Calculated properties

cubic diamond (C), fluorine interstitial, charge state -1 | PBEsol (remark: from a small supercell, whose images affect the defect strongly) | distance from F to C (the nearest C) 1.31 Å | distance from F to C (the 2nd nearest C) 1.62 Å | distance from F to C (the 3rd nearest C) 1.91 Å | distance from F to C (the 4th to 5th nearest C) 1.98 Å